Computed values

Formula; Case; Theory; Remark; Fluorine–zinc bond distance to the surface [Å]; Vertical position with respect to the top non-H surface atom prior to adsorption [Å]
clean wurtzite ZnO(10-10); F atom (bonded to Zn of the surface) of reacted NF3 (split into FN (on O) and 2 × F (on Zn)), adsorbate coverage of 0.75 per nm²; r2SCAN+rVV10; other products may be lower; 1.86; 1.6